Within r²SCAN, an O atom (bonded to 1 Ga and 3 Zn; 3.86 Å from the defect) at an O vacancy (charge 0; the missing O was bonded to 1 Ga and 3 Zn; nearest metals Zn at 1.4 Å, Zn at 1.8 Å, Zn at 1.8 Å, Ga at 3.2 Å and Zn at 3.2 Å) in gallium zinc oxide (amorphous, 1 Ga per 2 Zn) (remark: not checked against measurements; a learned potential made the glass; includes a lasting rearrangement of the glass; with the core hole its sign may differ) is found to have an initial-state ΔBE(O 1s) vs. the O mean in the defect-free film of 0.02 eV and an initial-state oxygen 1s core-electron binding energy minus that of the same atom without the defect of 0.38 eV.
An O atom (bonded to 2 Ga; 3.14 Å from the defect) at an O vacancy (charge 0; the missing O was bonded to 1 In and 2 Zn; nearest metals Zn at 1.6 Å, In at 1.6 Å, Zn at 1.9 Å, Ga at 3.4 Å and Ga at 3.6 Å) in amorphous In-Ga-Zn oxide (In:Ga:Zn = 1:2:1) was studied in r²SCAN (remark: not checked against measurements; a learned potential made the glass; with the core hole its sign may differ), where its initial-state ΔBE(O 1s) vs. the O mean in the defect-free film equals 0.12 eV and its initial-state oxygen 1s core-electron binding energy minus that of the same atom without the defect equals -0.10 eV.
An O atom (bonded to 1 Ga and 3 Zn; 3.98 Å from the defect) at an O vacancy holding two H (charge 0; as two H on metals; the missing O was bonded to 2 Ga and 1 Zn; nearest metals Ga at 1.7 Å, Ga at 2.9 Å, Ga at 3.1 Å, Zn at 3.6 Å and Ga at 3.7 Å) in gallium zinc oxide (amorphous, 1 Ga per 1 Zn) was studied in r²SCAN (remark: not checked against measurements; a learned potential made the glass; includes a lasting rearrangement of the glass; with the core hole its sign may differ), where its initial-state ΔBE(O 1s) vs. the O mean in the defect-free film equals 0.18 eV and its initial-state oxygen 1s core-electron binding energy minus that of the same atom without the defect equals 0.00 eV.
Within r²SCAN, an O atom (bonded to 2 In and 2 Zn; to 1 In and 2 Zn without the defect; 3.12 Å from the defect) at an O vacancy with one H 2.7 Å away (charge -1; as H on metal; the missing O was bonded to 1 In, 1 Ga and 1 Zn; the metals nearest to the vacant site are Ga at 1.6 Å, Zn at 1.7 Å, In at 2.3 Å, Zn at 3.2 Å and Zn at 3.7 Å) in amorphous InGaZnO_x (In/Ga/Zn molar ratio 5/1/6) (remark: not checked against measurements; a learned potential made the glass; it may ionize in a larger cell; metals trap two of the electrons, and in HSE06 such forms are almost never as stable as charge +1; without the cell's charged background, about 0.2 eV higher per unit of positive charge; with the core hole its sign may differ) is found to have an initial-state ΔBE(O 1s) vs. the O mean in the defect-free film of -0.06 eV and an initial-state oxygen 1s core-electron binding energy minus that of the same atom without the defect of 0.11 eV.